## a-GaZnO (Ga:Zn = 5:1), O atom (bonded to 3 Ga; 3.54 Å from the defect) at an O vacancy holding two H (charge 0; as two H on metals; the missing O was bonded to 3 Ga; nearest metals Ga at 1.7 Å, Ga at 1.9 Å, Ga at 2.3 Å, Ga at 3.3 Å and Ga at 3.4 Å)
LAK on r²SCAN geometries results
remark: such values missed their lab check; a learned potential made the glass
quadrupole coupling C_Q of ¹⁷O: 4.23 MHz

## a-InGaO (In:Ga = 1:5), O atom (bonded to 1 In and 2 Ga; 3.41 Å from the defect) at interstitial H (charge -1; as H on metal; nearest metals Ga at 1.6 Å, In at 2.0 Å, In at 3.3 Å, Ga at 3.4 Å and Ga at 3.5 Å)
DFT-r2SCAN results
remark: such values missed their lab check; a learned potential made the glass; usually not the lowest form at this charge
quadrupole coupling C_Q of ¹⁷O: 6.42 MHz
field-gradient asymmetry η: 0.22

## amorphous In-Ga-Zn-O (In:Ga:Zn = 4:1:1), O atom (bonded to 3 In; 3.67 Å from the defect) at interstitial H (charge -1; as a hydroxyl; nearest metals In at 2.6 Å, In at 2.7 Å, In at 2.7 Å, In at 2.7 Å and In at 2.7 Å)
DFT-r2SCAN results
remark: such values missed their lab check; a learned potential made the glass; the structure isn't a minimum in HSE06; it may ionize in a larger cell; metals trap two of the electrons, and in HSE06 such forms are almost never as stable as charge +1
quadrupole coupling C_Q of ¹⁷O: 3.50 MHz
field-gradient asymmetry η: 0.71

## amorphous In-Zn oxide (In:Zn = 1:5), O atom (bonded to 4 Zn; 2.60 Å from the defect) at interstitial H (charge -1; as a hydroxyl; nearest metals Zn at 2.4 Å, Zn at 2.4 Å, Zn at 2.5 Å, Zn at 2.6 Å and Zn at 2.6 Å)
DFT-r2SCAN results
remark: such values missed their lab check; a learned potential made the glass; it may ionize in a larger cell; metals trap two of the electrons, and in HSE06 such forms are almost never as stable as charge +1; includes a lasting rearrangement of the glass
quadrupole coupling C_Q of ¹⁷O: 2.57 MHz
field-gradient asymmetry η: 0.28

## a-InZnO (In:Zn = 1:3), O atom (bonded to 2 In and 2 Zn; 3.90 Å from the defect) at an O vacancy (charge 0; the missing O was bonded to 3 In and 1 Zn; nearest metals In at 1.8 Å, In at 2.0 Å, Zn at 2.5 Å, In at 2.7 Å and In at 3.5 Å)
HSE06 on r²SCAN geometries results
remark: such values missed their lab check; a learned potential made the glass; it may ionize in a larger cell; the sign means little, as η is near 1
quadrupole coupling C_Q of ¹⁷O: 2.78 MHz

## amorphous In-Ga oxide (In:Ga = 2:1), O atom (bonded to 3 In and 1 Ga; 3.07 Å from the defect) at an O vacancy holding one H (charge -1; as H on metal; the missing O was bonded to 2 In and 1 Ga; nearest metals In at 1.6 Å, Ga at 1.8 Å, In at 2.2 Å, In at 3.5 Å and In at 3.5 Å)
DFT-r2SCAN results
remark: such values missed their lab check; a learned potential made the glass; it may ionize in a larger cell; metals trap two of the electrons, and in HSE06 such forms are almost never as stable as charge +1
quadrupole coupling C_Q of ¹⁷O: 2.04 MHz
field-gradient asymmetry η: 0.74

## amorphous In-Ga-Zn-O (In:Ga:Zn = 1:1:4), O atom (bonded to 1 Ga and 3 Zn; 3.00 Å from the defect) at an O vacancy holding one H (charge -1; as H on metal; the missing O was bonded to 2 Ga and 2 Zn; nearest metals Zn at 1.3 Å, Ga at 1.9 Å, Ga at 2.4 Å, Zn at 2.5 Å and Zn at 2.9 Å)
DFT-r2SCAN results
remark: such values missed their lab check; a learned potential made the glass; metals trap two of the electrons, and in HSE06 such forms are almost never as stable as charge +1
quadrupole coupling C_Q of ¹⁷O: -3.14 MHz
field-gradient asymmetry η: 0.47

## a-GaZnO (Ga:Zn = 1:2), O atom (bonded to 1 Ga and 3 Zn; 3.42 Å from the defect) at an O vacancy (charge 0; the missing O was bonded to 1 Ga and 2 Zn; nearest metals Ga at 1.5 Å, Zn at 1.5 Å, Zn at 2.1 Å, Ga at 3.2 Å and Zn at 3.4 Å)
DFT-r2SCAN results
remark: such values missed their lab check; a learned potential made the glass
quadrupole coupling C_Q of ¹⁷O: 1.44 MHz
field-gradient asymmetry η: 0.39

## amorphous In-Ga-Zn-O (In:Ga:Zn = 5:1:6), O atom (bonded to 1 In, 1 Ga and 2 Zn at 1.88 to 2.27 Å), defect-free, melt-quenched sample 6
HSE06 on r²SCAN geometries results
remark: such values missed their lab check; a learned potential made the glass
quadrupole coupling C_Q of ¹⁷O: -2.71 MHz

## a-GaZnO (Ga:Zn = 2:1), O atom (neighbours Ga at 1.88 Å (which has 4 O), Ga at 1.88 Å (4 O), Ga at 2.03 Å (5 O); 3.34 Å from the defect) at an O vacancy (charge 0; the missing O was bonded to 2 Ga and 2 Zn; nearest metals Zn at 2.1 Å, Ga at 2.2 Å, Ga at 2.2 Å, Zn at 2.3 Å and Ga at 3.5 Å)
HSE06 on r²SCAN geometries results
remark: such values missed their lab check; a learned potential made the glass
quadrupole coupling C_Q of ¹⁷O: 5.78 MHz
field-gradient asymmetry η: 0.11

## glassy Ga₂O₃, O atom (bonded to 3 Ga; 2.87 Å from the defect) at an O vacancy holding two H (charge 0; as two H on metals; the missing O was bonded to 3 Ga; nearest metals Ga at 1.7 Å, Ga at 2.1 Å, Ga at 2.9 Å, Ga at 3.2 Å and Ga at 3.5 Å)
DFT-r2SCAN results
remark: such values missed their lab check; a learned potential made the glass
quadrupole coupling C_Q of ¹⁷O: 6.38 MHz
field-gradient asymmetry η: 0.15

## amorphous In-Ga-Zn-O (In:Ga:Zn = 1:1:2), O atom (bonded to 1 In, 1 Ga and 2 Zn; to 1 In, 1 Ga and 1 Zn without the defect; 2.63 Å from the defect) at interstitial H (charge -1; as H on metal; nearest metals Zn at 1.6 Å, Zn at 1.9 Å, Ga at 2.5 Å, Zn at 2.6 Å and Ga at 3.0 Å)
DFT-r2SCAN results
remark: such values missed their lab check; a learned potential made the glass; usually not the lowest form at this charge
quadrupole coupling C_Q of ¹⁷O: 4.32 MHz
field-gradient asymmetry η: 0.85

## a-InZnO (In:Zn = 2:1), O atom (bonded to 3 In; 3.74 Å from the defect) at an O vacancy (charge 0; the missing O was bonded to 3 In; nearest metals In at 1.7 Å, In at 2.3 Å, In at 2.5 Å, In at 3.0 Å and In at 3.2 Å)
DFT-r2SCAN results
remark: such values missed their lab check; a learned potential made the glass; the structure isn't a minimum in HSE06
quadrupole coupling C_Q of ¹⁷O: 5.74 MHz
field-gradient asymmetry η: 0.32

## a-InZnO (In:Zn = 5:1), O atom (bonded to 3 In; to 4 In without the defect; 3.31 Å from the defect) at interstitial H (charge -1; as a hydroxyl; nearest metals Zn at 2.4 Å, In at 2.6 Å, In at 2.9 Å, In at 3.0 Å and In at 3.0 Å)
LAK on r²SCAN geometries results
remark: such values missed their lab check; a learned potential made the glass; the structure isn't a minimum in HSE06; it may ionize in a larger cell; metals trap two of the electrons, and in HSE06 such forms are almost never as stable as charge +1; includes a lasting rearrangement of the glass
quadrupole coupling C_Q of ¹⁷O: 3.50 MHz

## amorphous Ga-Zn oxide (Ga:Zn = 1:1), O atom (bonded to 1 Ga and 3 Zn; 3.24 Å from the defect) at an O vacancy holding one H (charge +1; as H on metal; the missing O was bonded to 2 Ga and 1 Zn; nearest metals Ga at 1.6 Å, Ga at 2.0 Å, Zn at 2.5 Å, Zn at 3.1 Å and Zn at 3.3 Å)
HSE06 on r²SCAN geometries results
remark: such values missed their lab check; a learned potential made the glass
quadrupole coupling C_Q of ¹⁷O: -4.07 MHz

## amorphous In-Ga oxide (In:Ga = 1:2), O atom (bonded to 1 In and 3 Ga at 1.86 to 2.32 Å), defect-free, quenched sample 6
HSE06 on r²SCAN geometries results
remark: such values missed their lab check; a learned potential made the glass
quadrupole coupling C_Q of ¹⁷O: -4.57 MHz

## a-InGaO (In:Ga = 1:1), O atom (bonded to 2 In and 1 Ga; 2.71 Å from the defect) at an O vacancy holding one H (charge +1; as H on metal; the missing O was bonded to 3 In and 1 Ga; nearest metals In at 2.0 Å, In at 2.1 Å, Ga at 2.4 Å, In at 2.6 Å and In at 3.8 Å)
DFT-r2SCAN results
remark: such values missed their lab check; a learned potential made the glass
quadrupole coupling C_Q of ¹⁷O: 5.43 MHz
field-gradient asymmetry η: 0.49

## amorphous In-Ga-Zn-O (In:Ga:Zn = 2:1:2), O atom (bonded to 1 In and 3 Zn; 3.92 Å from the defect) at interstitial H (charge -1; as a hydroxyl; nearest metals Zn at 2.4 Å, In at 2.5 Å, Zn at 2.6 Å, Zn at 3.0 Å and In at 3.0 Å)
HSE06 on r²SCAN geometries results
remark: such values missed their lab check; a learned potential made the glass; it may ionize in a larger cell; metals trap two of the electrons, and in HSE06 such forms are almost never as stable as charge +1; includes a lasting rearrangement of the glass
quadrupole coupling C_Q of ¹⁷O: -1.17 MHz

## amorphous In-Ga-Zn oxide (In:Ga:Zn = 10:1:1), O atom (bonded to 3 In and 1 Zn; 3.30 Å from the defect) at interstitial H (charge +1; as a hydroxyl; nearest metals Zn at 2.5 Å, In at 2.8 Å, In at 2.9 Å, In at 3.0 Å and In at 3.0 Å)
LAK on r²SCAN geometries results
remark: such values missed their lab check; a learned potential made the glass; the structure isn't a minimum in HSE06; includes a lasting rearrangement of the glass
quadrupole coupling C_Q of ¹⁷O: 1.81 MHz

## amorphous In-Ga-Zn oxide (In:Ga:Zn = 2:1:1), O atom (bonded to 1 In, 1 Ga and 1 Zn at 1.92 to 2.14 Å), defect-free, quenched sample 8
DFT-r2SCAN results
remark: such values missed their lab check; a learned potential made the glass
quadrupole coupling C_Q of ¹⁷O: 5.57 MHz
field-gradient asymmetry η: 0.60

## amorphous In-Ga-Zn-O (In:Ga:Zn = 1:4:1), O atom (bonded to 3 Ga at 1.85 to 1.96 Å), defect-free, melt-quenched sample 4
HSE06 on r²SCAN geometries results
remark: such values missed their lab check; a learned potential made the glass
quadrupole coupling C_Q of ¹⁷O: 5.52 MHz

## a-InZnO (In:Zn = 1:1), O atom (bonded to 2 In and 2 Zn; 3.39 Å from the defect) at an O vacancy holding one H (charge -1; as H on metal; the missing O was bonded to 1 In and 2 Zn; nearest metals Zn at 1.7 Å, In at 1.9 Å, Zn at 2.0 Å, Zn at 3.1 Å and Zn at 3.4 Å)
HSE06 on r²SCAN geometries results
remark: such values missed their lab check; a learned potential made the glass; it may ionize in a larger cell; metals trap two of the electrons, and in HSE06 such forms are almost never as stable as charge +1
quadrupole coupling C_Q of ¹⁷O: -1.50 MHz

## amorphous In-Ga-Zn-O (In:Ga:Zn = 1:2:1), O atom (bonded to 1 In, 2 Ga and 1 Zn; 3.93 Å from the defect) at interstitial H (charge +1; as a hydroxyl; nearest metals Ga at 2.4 Å, Ga at 2.5 Å, Zn at 2.9 Å, In at 3.1 Å and Ga at 3.2 Å)
LAK on r²SCAN geometries results
remark: such values missed their lab check; a learned potential made the glass
quadrupole coupling C_Q of ¹⁷O: -1.96 MHz

## a-GaZnO (Ga:Zn = 1:5), O atom (bonded to 4 Zn at 1.90 to 1.99 Å), defect-free, melt-quenched sample 7
DFT-r2SCAN results
remark: such values missed their lab check; a learned potential made the glass
quadrupole coupling C_Q of ¹⁷O: 2.41 MHz
field-gradient asymmetry η: 0.78

## amorphous In-Ga-Zn-O (In:Ga:Zn = 2:3:1), O atom (bonded to 2 In, 1 Ga and 1 Zn at 1.83 to 2.22 Å), defect-free, melt-quenched sample 8
DFT-r2SCAN results
remark: such values missed their lab check; a learned potential made the glass; the sign means little, as η is near 1
quadrupole coupling C_Q of ¹⁷O: 2.39 MHz
field-gradient asymmetry η: 0.92

## amorphous In-Ga-Zn oxide (In:Ga:Zn = 1:3:6), O atom (bonded to 1 Ga and 3 Zn; 3.26 Å from the defect) at interstitial H (charge -1; as H on metal; nearest metals In at 1.8 Å, Zn at 1.9 Å, Zn at 2.5 Å, Zn at 3.0 Å and Zn at 3.0 Å)
HSE06 on r²SCAN geometries results
remark: such values missed their lab check; a learned potential made the glass; usually not the lowest form at this charge
quadrupole coupling C_Q of ¹⁷O: -1.98 MHz

## amorphous In-Ga-Zn-O (In:Ga:Zn = 1:3:2), O atom (bonded to 2 In, 1 Ga and 1 Zn; to 2 In and 1 Ga without the defect; 3.89 Å from the defect) at interstitial H (charge -1; as a hydroxyl; nearest metals Ga at 2.3 Å, Zn at 2.4 Å, Zn at 2.7 Å, In at 2.8 Å and Ga at 2.8 Å)
LAK on r²SCAN geometries results
remark: such values missed their lab check; a learned potential made the glass; metals trap two of the electrons, and in HSE06 such forms are almost never as stable as charge +1; includes a lasting rearrangement of the glass
quadrupole coupling C_Q of ¹⁷O: 4.25 MHz

## amorphous In-Ga-Zn-O (In:Ga:Zn = 3:2:1), O atom (bonded to 3 In at 2.06 to 2.12 Å), defect-free, melt-quenched sample 6
DFT-r2SCAN results
remark: such values missed their lab check; a learned potential made the glass
quadrupole coupling C_Q of ¹⁷O: 4.22 MHz
field-gradient asymmetry η: 0.49

## a-InZnO (In:Zn = 1:2), O atom (bonded to 1 In and 2 Zn; 2.64 Å from the defect) at an O vacancy with two H 4.3 Å away (charge 0; as two H on metals; the missing O was bonded to 4 In; the metals nearest to the vacant site are In at 2.2 Å, In at 2.7 Å, In at 2.7 Å, In at 2.9 Å and Zn at 3.0 Å)
HSE06 on r²SCAN geometries results
remark: such values missed their lab check; a learned potential made the glass; includes a lasting rearrangement of the glass
quadrupole coupling C_Q of ¹⁷O: 4.30 MHz

## glassy In₂O₃, O atom (bonded to 4 In; 3.22 Å from the defect) at an O vacancy (charge +2; the missing O was bonded to 3 In; nearest metals In at 2.0 Å, In at 2.1 Å, In at 2.2 Å, In at 3.4 Å and In at 3.6 Å)
DFT-r2SCAN results
remark: such values missed their lab check; a learned potential made the glass; the sign means little, as η is near 1
quadrupole coupling C_Q of ¹⁷O: -2.75 MHz
field-gradient asymmetry η: 0.91

## amorphous In-Ga-Zn oxide (In:Ga:Zn = 2:1:3), O atom (bonded to 2 In and 2 Zn; 3.27 Å from the defect) at an O vacancy holding two H (charge 0; as two H on metals; the missing O was bonded to 1 Ga and 3 Zn; nearest metals Zn at 1.9 Å, Zn at 2.0 Å, Zn at 2.5 Å, Ga at 3.2 Å and Zn at 3.3 Å)
LAK on r²SCAN geometries results
remark: such values missed their lab check; a learned potential made the glass
quadrupole coupling C_Q of ¹⁷O: 0.92 MHz

## amorphous In-Ga-Zn-O (In:Ga:Zn = 5:1:3), O atom (bonded to 2 In and 2 Zn; 2.98 Å from the defect) at interstitial H (charge -1; as H on metal; nearest metals Zn at 1.7 Å, In at 1.9 Å, Zn at 2.6 Å, In at 3.2 Å and In at 3.3 Å)
DFT-r2SCAN results
remark: such values missed their lab check; a learned potential made the glass; usually not the lowest form at this charge; includes a lasting rearrangement of the glass
quadrupole coupling C_Q of ¹⁷O: -2.33 MHz
field-gradient asymmetry η: 0.73